{"compound": "Li4RuH6", "space_group": "P4/mnc, tetragonal", "system": "face: (0 0 1)", "method": "r2SCAN+rVV10", "area fraction of {001} facets in the Wulff shape [%]": 0.0}
{"compound": "YPd5Al2", "space_group": "I4/mmm", "system": "face: (0 0 1)", "method": "DFT-r2SCAN", "area fraction of {001} facets in the Wulff shape [%]": 7}
{"compound": "Y2HfN2Se2", "space_group": "I41/acd, tetragonal", "system": "face: (0 0 1)", "method": "DFT-r2SCAN", "area fraction of {001} facets in the Wulff shape [%]": 70}
{"compound": "Ru2TlP2", "space_group": "I4/mmm, tetragonal", "system": "face: (0 0 1)", "method": "DFT-r2SCAN", "area fraction of {001} facets in the Wulff shape [%]": 77}